Calculated properties

According to PBE, Al<sub>6</sub>P<sub>3</sub>As<sub>2</sub>Sb (C2) (+1.2% shear strain between [010] and [001]) has a hole effective mass (harmonic mean over directions) of 0.282 m0. At the SevenNet-l3i5 (machine-learned potential) level, Cd4CI4 (I4/mmm) shows a V/N of 27.3 A^3/atom.